Computed values

r²SCAN+U run on FeVO5P (C2/c) finished: incompressibility = 155 GPa
r²SCAN+U run on RuFe3O6 (Ia-3) finished: incompressibility = 211 GPa
r²SCAN run on V2Fe2CoZnO10 (Pmn21) finished: incompressibility = 118 GPa
LDA run on ThPH (P63/mmc) finished: incompressibility = 125 GPa
r²SCAN run on antifluorite Ca2Si finished: incompressibility = 39 GPa
r²SCAN run on RbF (Cmcm) finished: incompressibility = 34 GPa; vs measured: RbF (Fm-3m): bulk modulus = 28 GPa (adiabatic)
r²SCAN run on NbFeCuLiO5 (C2) finished: incompressibility = 116 GPa
r²SCAN+U run on VMg7O8 (Pmmm) finished: incompressibility = 169 GPa
r²SCAN run on W32Ti24C39 (R3m) finished: incompressibility = 303 GPa
r²SCAN run on Cu3MgAl2O6 (C2/m) finished: incompressibility = 167 GPa
r²SCAN+U run on MnFe6In3GaTiO18 (Pc) finished: incompressibility = 188 GPa
r²SCAN run on PtRh4Mn5 (R-3m) finished: incompressibility = 176 GPa
r²SCAN run on BiSnCdAgSr2 (P3m1) finished: incompressibility = 40 GPa
r²SCAN run on MgSnAs2O8 (C2/m) finished: incompressibility = 78 GPa
r²SCAN run on K2CoO3 (C2/m) finished: incompressibility = 37 GPa
GGA-PBEsol run on Zn5Ni8Hf3 (Pm-3m) finished: incompressibility = 172 GPa
r²SCAN+rVV10 run on Be8MgC3N2 (I-4m2) finished: incompressibility = 189 GPa
r²SCAN run on Fe2BaGe2 (I4/mmm) finished: incompressibility = 52 GPa
r²SCAN+rVV10 run on Mn4Tl4KCs7Br12Cl12 (C2) finished: incompressibility = 25 GPa
r²SCAN run on Ge2Sb (R-3m) finished: incompressibility = 26 GPa
r²SCAN run on Mo7N24 (Im-3m) finished: incompressibility = 86 GPa
r²SCAN run on TiZr9Sc2B24 (P6/mmm) finished: incompressibility = 236 GPa
r²SCAN run on Nb5Ge4 (Pnma) finished: incompressibility = 178 GPa
r²SCAN run on SrSi8 (P-3m1) finished: incompressibility = 80 GPa